Simulation summary

Ba4Hf3O8(O2)2 [C2/m, monoclinic] / r2SCAN+rVV10 / bulk modulus K 129 GPa